| crystal | system | method | remark | ¹⁷O NMR quadrupolar coupling parameter C_Q [MHz] | electric field gradient asymmetry parameter |
|---|---|---|---|---|---|
| amorphous In2O3 | O atom (bonded to 3 In; 3.05 Å from the defect) at an O vacancy holding one H (charge +1; as H on metal; the missing O was bonded to 4 In; nearest metals In at 2.0 Å, In at 2.3 Å, In at 2.4 Å, In at 2.8 Å and In at 4.0 Å) | r2SCAN | such values missed their lab check; a learned potential made the glass | 3.93 | 0.50 |